When TaCu (space group Pm-3m) is calculated with HSE, the electronic density of states near the Fermi level (within about 0.2 eV) is 0.226 states/eV per atom and the Fermi-surface average of vF is 4.617 10⁵ m/s. We ran r²SCAN on Ta3Co4Ag (space group P3m1) and found that its magnetic moment per atom is 0.79 μ_B/atom. When RbRuTe2 (space group C2/c) (P = 1.5 GPa) is calculated with MACE-MPA-0 (machine-learned potential), the volume is 32.0 A^3/atom. When Zr5SSe9 (space group P3m1) ((0001) biaxial strain, ε∥ = -3%, ε⊥ = 0) is calculated with PET-OMat-S+D3(BJ) (machine-learned potential), the strain energy is 18.91 meV/atom and the average in-plane normal stress (+ tensile, − compressive) is -4.427 GPa. We ran AM05 on Ca2MgPt4Ge3 (space group P-4m2) (-1% biaxial strain in the (110) plane) and found that its electronic density of states near the Fermi level (within about 0.2 eV) is 0.531 states/eV per atom. We ran r2SCAN-L on Mg3Pd4Al2 (space group P-3m1) and found that its volume is 15.5 A^3/atom. We ran MACE-MPA-0 (machine-learned potential) on Ni8Zn (space group I4/mmm) and found that its volume is 11.1 A^3/atom. We ran MACE-MPA-0 (machine-learned potential) on Fe3CoPt4 (space group C2/m) and found that its isotropic shear modulus μ (Hill approximation) is 92.53 GPa, its Young's modulus (Voigt–Reuss–Hill average) is 242.5 GPa, its polycrystalline Poisson's ratio ν (Hill average) is 0.310, its longitudinal sound velocity vl (polycrystalline) is 4.742 km s⁻¹, its transverse sound velocity vt of the polycrystalline aggregate is 2.486 km s⁻¹ and its ΘD (elastic) is 343.8 K.